First-principles data

monoclinic Sn$_3$Si$_5$GeC$_3$ (Cm), +3% biaxial strain in (001), no Poisson relaxation
functional: PET-OMAD-S (machine-learned potential)
lowest ω$_{opt}$(Γ) (< 0 if imaginary): 99.60 1/cm

Ag4CuNCl2 (Immm)
functional: PET-OMat-S (machine-learned potential)
lowest ω$_{opt}$(Γ) (< 0 if imaginary): -48.77 1/cm